Calculated properties

formula	system	theory	remark	formation energy (charge -1) [eV]
interstitial carbon close to the interface of SiO₂ with the (11̄00) face of 4H-SiC	5.1 Å into the amorphous SiO2 from interface 2, bonded to 1 O + 1 Si at charge +2, bonded to 1 O + 2 Si at charge -2, Fermi level at the VBM of 4H-SiC, against graphite	DFT-r2SCAN	one site in one model; includes a wider rearrangement of the stack; its depth differs with its charge; not checked against measurements	6.99